Simulation summary

Compound & Space group & lab value & Theory & Remark & Result \\
\hline
Pt₃Pd electrode on a-HfO₂ & - & - & DFT-r2SCAN & a learned potential made the glass & work function of the metal surface exposed by separating the interface 5.11 eV; unrelaxed W_ad 1.53 J/m^2 \\
orthorhombic Ga₂LiN₄V & Pmn2₁ & - & DFT-PBEsol & - & magnetization M 0.00 μB per atom \\
Fm-3m Al(111) on F-43m AlSb(111)A, fit 4 & - & - & r²SCAN+rVV10 with HSE06 band edges & this method failed a lab check: a barrier's change between two metals on one substrate & φ_Bn 1.11 eV; φ_Bp 0.443 eV \\
BaF₂ (110) (Fm3̄m) on AgScO₂ (011̄2) (R3̄m) & - & - & r²SCAN+rVV10 & - & ideal work of separation (W_sep) 0.615 J/m^2; shortest film–substrate distance 2.16 angstrom; interface dipole potential step ΔV -1.90 eV \\
Al (100) (Fm3̄m) on Zr₃Te (110) (I4̄), fit 3 & - & - & r²SCAN+rVV10 & - & ideal work of separation (W_sep) 3.51 J/m^2; shortest film–substrate distance 2.63 angstrom; contact potential across the interface 0.721 eV \\
Pd (100) (Fm3̄m) on HfN (100) (Fm3̄m) & - & - & r²SCAN+rVV10 & - & ideal work of separation (W_sep) 3.78 J/m^2; shortest film–substrate distance 2.22 angstrom; contact potential across the interface 2.96 eV \\
BaS (100) (Fm3̄m) on Bi₁₂SiO₂₀ (100) (I23) & - & - & r²SCAN+rVV10 & - & ideal work of separation (W_sep) 0.735 J/m^2; shortest film–substrate distance 2.47 angstrom; interface dipole potential step ΔV -0.860 eV \\
ZnS (110) (F4̄3m) on BaS (100) (Fm3̄m) & - & - & r²SCAN+rVV10 & - & ideal work of separation (W_sep) 0.402 J/m^2; shortest film–substrate distance 2.36 angstrom; interface dipole potential step ΔV 1.59 eV \\
CdO (100) (Fm3̄m) on top of ZrO₂ (100) (Pca2₁) & - & - & r²SCAN+rVV10 with HSE06 band edges & - & E_v(CdO) - E_v(ZrO₂) 0.919 eV; E_c(CdO) - E_c(ZrO₂) -3.70 eV \\
RuO₂ (110) (P4₂/mnm) on WSi₂ (001) (I4/mmm) & - & - & r²SCAN+rVV10 & - & ideal work of separation (W_sep) 3.89 J/m^2; shortest film–substrate distance 1.73 angstrom; contact potential across the interface 0.919 eV \\
tetragonal Ga₄Hf₈N & P4/mmm & - & DFT-r2SCAN & - & E_f -0.56 eV per atom \\
I41/amd TiO2(101) on C2/c SnNb2O6(100) & - & - & r²SCAN+rVV10 & - & ideal work of separation (W_sep) 0.364 J/m^2; shortest film–substrate distance 2.53 angstrom; interface dipole potential step ΔV 0.0881 eV \\
MgBr₂ (0001) (P3̄m1) on InGaZnO₄ (112̄0) (R3m) & - & - & r²SCAN+rVV10 & - & ideal work of separation (W_sep) 0.263 J/m^2; shortest film–substrate distance 3.07 angstrom; interface dipole potential step ΔV -0.253 eV \\
La (001) in contact with SrF₂ (111) & - & - & r²SCAN+rVV10 & - & interface distance d_int 2.56 angstrom \\
film of Y on AlSb (001) & - & - & DFT-r2SCAN & - & γ_int -2.09 J/m^2 \\
tetragonal Cd₅OS₄ & P4̄m2 & - & r²SCAN+rVV10 & - & crystal density 5.14 g/cm³; energy relative to competing phases 37 meV atom⁻¹; cohesive energy 3.03 eV per atom \\
Sc3Au on amorphous HfO2 & - & - & r²SCAN with HSE06 band edges & a learned potential made the glass; doubtful & φ_Bp 4.50 eV \\
ZnF₂ (100) (P4₂/mnm) on top of Bi₂MgO₆ (100) (P4₂/mnm) & - & - & r²SCAN+rVV10 with HSE06 band edges & - & E_v(ZnF₂) - E_v(Bi₂MgO₆) -1.26 eV; E_c(ZnF₂) - E_c(Bi₂MgO₆) 3.82 eV \\
Pm-3m FeRh(110) on 4H SiC(10-10) & - & - & r²SCAN+rVV10 with HSE06 band edges & this method failed a lab check: a barrier's change between two metals on one substrate & φ_Bn 1.83 eV; φ_Bp 1.31 eV \\
GeF₂ (100) (P2₁2₁2₁) on KBrO₃ (112̄0) (R3m) & - & - & r²SCAN+rVV10 & - & ideal work of separation (W_sep) 0.163 J/m^2; shortest film–substrate distance 2.75 angstrom; interface dipole potential step ΔV 0.365 eV \\
ZrSi₂ (010) (Cmcm) contact to AlN (112̄0) (P6₃mc) & - & - & r²SCAN+rVV10 with HSE06 band edges & this method failed a lab check: a barrier's change between two metals on one substrate & φ_Bn 2.25 eV; φ_Bp 3.39 eV \\
F-43m GaSb(110) on Cmcm BaPdS2(110), fit 2 & - & - & r²SCAN+rVV10 with HSE06 band edges & - & E_v(GaSb) - E_v(BaPdS₂) 0.881 eV; E_c(GaSb) - E_c(BaPdS₂) 0.294 eV \\
1L MoS₂ on a Ru (0001) electrode & - & - & r²SCAN+rVV10 with HSE06 band edges & this method failed a lab check: a barrier's change between two contacts, against spectra & φ_Bn 0.649 eV; φ_Bp 1.43 eV \\
LiBr (100) (Fm3̄m) on PbS (100) (Fm3̄m) & - & - & r²SCAN+rVV10 & - & ideal work of separation (W_sep) 0.275 J/m^2; shortest film–substrate distance 3.44 angstrom; interface dipole potential step ΔV 0.135 eV \\
CuAl (101̄) (C2/m) contact to GaN (101̄0) (P6₃mc) & - & - & r²SCAN+rVV10 with HSE06 band edges & this method failed a lab check: a barrier's change between two metals on one substrate & φ_Bn 1.11 eV; φ_Bp 2.09 eV \\
HfSSe on Mo0.5W0.5Te2 & - & - & r²SCAN+rVV10 & unreliable, as it has next to no gap & interfacial binding energy (E_b) 15.7 meV/Å²; vertical distance between the layers 3.67 angstrom; potential step due to the interface dipole 0.145 eV \\
Hf2BSb & P63/mmc & - & DFT-r2SCAN & - & E_f -0.71 eV per atom \\
Ruddlesden-Popper Ba2SnO4 & I4/mmm & Ba2SnO4 (I4/mmm): density = 6.4 g/cm³ (nanostructure, experimental, nanocrystalline powder, hydrostatic in toluene) & DFT-r2SCAN & - & crystal density 6.60 g/cm³; energy relative to competing phases -30 meV atom⁻¹; cohesive energy 5.28 eV per atom \\
Pm-3m VRh3(100) on Fm-3m CaO(100) & - & - & r²SCAN+rVV10 with HSE06 band edges & this method failed a lab check: a barrier's change between two metals on one substrate & φ_Bn 1.59 eV; φ_Bp 3.72 eV \\
Fm-3m Au(111) on Fd-3m C(111) & - & - & r²SCAN+rVV10 & - & shortest film–substrate distance 2.24 angstrom; interface dipole potential step ΔV 0.137 eV \\
Cu (100) (Fm3̄m) contact to CaTiO₃ (010) (Pnma) & - & - & r²SCAN+rVV10 with HSE06 band edges & this method failed a lab check: a barrier's change between two metals on one substrate & φ_Bn 0.374 eV; φ_Bp 3.55 eV \\
In₀.₃₇₅Ga₀.₆₂₅As₀.₈₁₂₅P₀.₁₈₇₅/AlP₀.₂₅As₀.₇₅ on GaAs(001) & - & - & HSE06 with spin–orbit coupling & - & E_c(AlP0.25As0.75) - E_c(In0.375Ga0.625As0.8125P0.1875) 0.208 eV; E_v(In0.375Ga0.625As0.8125P0.1875) - E_v(AlP0.25As0.75) 0.695 eV; calculated bandgap of In₀.₃₇₅Ga₀.₆₂₅As₀.₈₁₂₅P₀.₁₈₇₅ 1.04 eV; calculated bandgap of AlP0.25As0.75 1.94 eV \\